Computed values

Co(CO)$_4$ on the mixed cobalt/silicon-terminated CoSi$_2$ (110) surface by rev-vdW-DF2 (remark: this method missed its lab check; a pose with a barely broken bond is lower; some starts fell apart, so it may be short-lived) => E$_{ad}$ (negative = bound) -1.82 eV, formation energy relative to Co(s), CH$_4$(g), H$_2$O(g) and H$_2$(g) 6.82 eV
EtOH adsorbed on a free sheet of graphene, coverage 0.77 per nm², intact by RPBE-D3//r²SCAN+rVV10 => energy of adsorption, negative when adsorption is favorable -0.30 eV
trimethyl(pyrrolidino)silane adsorbed on amorphous SiO2 with 4.1 F per nm², coverage 0.69 per nm², intact by r²SCAN+rVV10 (remark: not checked against measurements; one small patch, and a learned potential made the glass; the surface is metastable, as it has a lower form) => energy of adsorption, negative when adsorption is favorable -0.68 eV
SiH$_3$CH$_2$CHCH$_2$ adsorbed on Si-terminated MnP-type RhSi(011) (axes b < a < c) by rev-vdW-DF2 (remark: this method missed its lab check) => E$_{ad}$ (negative = bound) -1.04 eV, formation energy (gas-phase references: CH$_4$, SiH$_4$, H$_2$) 2.00 eV